At the DFT-r2SCAN level, P_S in tetragonal S2 Se1 Te1 Zn4 (space group P-4m2) (1 in 8) shows a length of lattice vector a of 3.958 Å, a c lattice constant of 11.46 Å, a mean dopant–neighbour distance over the 4 closest atoms of 2.295 Å and a lattice volume change on a per-atom basis of -0.069 %.

At the r2SCAN+D3(BJ) level, monoclinic As3 Te4 (space group C2/m) (remark: doubtful: a reported test of magnetic order or of stability may not show what is said of it) shows a length of lattice vector a of 7.440 Å, a unit-cell parameter b of 4.002 Å and a c lattice constant of 13.50 Å.

According to DFT-r2SCAN, Ge substituting for Sb in Na2AuSb (space group Cmcm) (12.5% Ge) has a length of lattice vector a of 9.253 Å, a unit-cell parameter b of 7.636 Å, a c lattice constant of 5.672 Å, a mean dopant–neighbour distance over the 2 closest atoms of 2.520 Å and a lattice volume change on a per-atom basis of -2.490 %.

According to DFT-r2SCAN, orthorhombic B4 Re1 U1 (space group Cmmm) has a length of lattice vector a of 7.280 Å, a unit-cell parameter b of 9.320 Å, a c lattice constant of 3.599 Å, a density of 12.72 g/cc, an average nearest-neighbor distance ⟨dNN⟩ of 1.977 Å and a separation of the closest pair of atoms of 1.730 Å.

At the DFT-HSE06 level, K2AsHF6 (space group P1) shows a length of lattice vector a of 4.847 Å, a unit-cell parameter b of 6.447 Å and a c lattice constant of 6.968 Å.

At the DFT-r2SCAN level, Fe_Ir in rhombohedral Ir1 Li1 O6 Sr3 (space group R-3c) (1 in 4) shows a length of lattice vector a of 9.595 Å, a c lattice constant of 11.07 Å, a mean dopant–neighbour distance over the 6 closest atoms of 1.883 Å and a lattice volume change on a per-atom basis of -1.176 %.

At the DFT-PBEsol level, Pb2Sn4SSe5 (space group P1) shows a length of lattice vector a of 4.213 Å, a unit-cell parameter b of 7.298 Å and a c lattice constant of 11.16 Å.

According to DFT-r2SCAN, Rh_W in tetragonal tungstic oxide (space group P4/nmm) (1 in 8) has a length of lattice vector a of 5.301 Å, a c lattice constant of 3.952 Å, a mean dopant–neighbour distance over the 5 closest atoms of 1.872 Å and a lattice volume change on a per-atom basis of -0.422 %.

At the DFT-HSE06 level, tetragonal La1 O2 Te1 Y1 (space group I4mm) shows a length of lattice vector a of 4.011 Å, a c lattice constant of 12.84 Å, a density of 6.228 g/cc, an average nearest-neighbor distance ⟨dNN⟩ of 2.524 Å and a mean interatomic distance between yttrium and its 4 nearest neighbouring atoms of 2.251 Å.

According to DFT-r2SCAN, In2PAs (space group Cc) has a length of lattice vector a of 14.71 Å, a unit-cell parameter b of 8.495 Å and a c lattice constant of 7.355 Å.

According to DFT-r2SCAN, tetragonal Pt1 Rh4 (space group I4/m) has a length of lattice vector a of 6.053 Å, a c lattice constant of 3.828 Å, a density of 14.37 g/cc, an average nearest-neighbor distance ⟨dNN⟩ of 2.685 Å and a separation of the closest pair of atoms of 2.678 Å.

At the DFT-HSE06 level, Mn substituting for Si in Si2CN4 (space group Aea2) (12.5% Mn) shows a length of lattice vector a of 5.488 Å, a unit-cell parameter b of 13.92 Å, a c lattice constant of 4.867 Å, a mean dopant–neighbour distance over the 4 closest atoms of 1.837 Å and a lattice volume change on a per-atom basis of 0.012 %.

At the DFT-r2SCAN level, orthorhombic N6 Ta1 Ti2 W3 (space group Pmm2) shows a length of lattice vector a of 2.881 Å, a unit-cell parameter b of 8.435 Å and a c lattice constant of 4.983 Å.

According to DFT-r2SCAN, Hf_Ti (3-fold site) in Ti3C2Si MAX phase (1 in 24) has a length of lattice vector a of 3.078 Å, a c lattice constant of 17.72 Å, a mean dopant–neighbour distance over the 3 closest atoms of 2.191 Å and a lattice volume change on a per-atom basis of 0.923 %.

According to r2SCAN+D3(BJ), trigonal S2 Se4 Ti1 Zr2 (space group P3m1) has a length of lattice vector a of 3.672 Å and a c lattice constant of 18.02 Å.

According to DFT-r2SCAN, Ge_Sb in tetragonal silver antimony telluride (space group I41/amd) (1 in 8) (remark: doubtful: the k-mesh, or the interpolation on it, may be too coarse) has a length of lattice vector a of 8.611 Å and a c lattice constant of 12.09 Å.

At the DFT-r2SCAN level, rhombohedral Al6 In1 Sb7 (space group R3m) shows a length of lattice vector a of 4.406 Å and a c lattice constant of 75.54 Å.

At the DFT-PBEsol level, a (110) thin film of Al2 Co1 Fe1 (about 8 Å thick) shows a length of lattice vector a of 4.002 Å, a unit-cell parameter b of 5.660 Å, an average nearest-neighbor distance ⟨dNN⟩ of 2.434 Å and a vertical height h between the lowest and highest atoms of 6.242 Å.

At the DFT-r2SCAN level, orthorhombic Co7 Fe8 Ni1 (space group Fmmm) shows a length of lattice vector a of 8.027 Å, a unit-cell parameter b of 8.038 Å and a c lattice constant of 11.35 Å.

According to HSE06+D3, trigonal Al1 As1 S1 Si1 (space group P3m1) has a length of lattice vector a of 3.628 Å, a c lattice constant of 8.018 Å, a density of 2.945 g/cc, an average nearest-neighbor distance ⟨dNN⟩ of 2.338 Å and an average interlayer spacing of 8.018 Å.

According to DFT-r2SCAN, rhombohedral Se3 Ti2 (space group R-3c) has a length of lattice vector a of 6.397 Å, a c lattice constant of 17.55 Å, a density of 5.327 g/cc, an average nearest-neighbor distance ⟨dNN⟩ of 2.550 Å and a separation of the closest pair of atoms of 2.550 Å.

At the DFT-r2SCAN level, Al_Co in tetragonal Co4 Pd1 Se8 (space group I-4m2) (1 in 8) shows a length of lattice vector a of 7.110 Å, a c lattice constant of 9.989 Å, a mean dopant–neighbour distance over the 6 closest atoms of 2.527 Å and a lattice volume change on a per-atom basis of 1.827 %.

At the r2SCAN+rVV10 level, Cl_Se (site 4 of 4) in triclinic Pt2 Se8 Sn1 Ti1 (space group P-1) (1 in 16) shows a length of lattice vector a of 3.706 Å, a unit-cell parameter b of 6.498 Å, a c lattice constant of 12.04 Å, a mean dopant–neighbour distance over the 3 closest atoms of 2.708 Å and a lattice volume change on a per-atom basis of 1.901 %.

According to DFT-r2SCAN, C_P (5-fold site) in beta-tungsten diphosphide (12.5% C) has a length of lattice vector a of 3.153 Å, a unit-cell parameter b of 10.97 Å, a c lattice constant of 4.886 Å, a mean separation between the doped site and its nearest neighbour (NN) of 1.863 Å and a lattice volume change on a per-atom basis of -4.708 %.